Q: What does DFT-r2SCAN give for monoclinic PbTi3O7 (C2/c)?
A: The net magnetization is 0.00 μ_B/atom.

Task: estimate the r2SCAN+rVV10 result for tetragonal ZnIn2O2F4 (P42/mnm).
Answer: cell volume per atom 12.7 Å^3/atom

Q: What does DFT-r2SCAN give for ZrTiO4 (C2)?
A: The ΔHf is -3.48 eV/atom.
In the lab, ZrTiO4 (Pbcn) shows a formation enthalpy of -2024.1 kJ/mol (298 K).

Q: What does DFT-r2SCAN give for LiScIrP (F-43m)?
A: The modulus of rigidity is 53 GPa and the modulus of elasticity is 141 GPa.